DFT results

Task: estimate the PBEsol result for CsO₈Sb₂Ta (C2/m, #12) (remark: doubtful).
Answer: directionally averaged hole effective mass (harmonic mean) 2.370 m₀

Task: estimate the rev-vdW-DF2 result for AsSe (P2₁/c, #14).
Answer: directionally averaged hole effective mass (harmonic mean) 0.737 m₀